Zn₃LaCa₂ (110) surface (space group P4/mmm), 10.2 Å film; DFT (r2SCAN); density of states within about 0.2 eV of the Fermi level: 0.860 states/eV per atom